compound & system & method & remark & vacuum level step across the film (positive-polarization side minus negative-polarization side) [eV] \\
\hline
a free-standing (011) film of 8 cation layers cut from polar orthorhombic (Pca21) Hf0.5Zr0.5O2 & polar axis c, Hf and Zr in alternate planes, at +3% biaxial strain, with 1 × (OH⁻ added on the positive face and H⁺ added on the negative face) per 40 Å² cell & r²SCAN+rVV10 & not checked against measurements; sensitive to the arrangement of H & 1.76 \\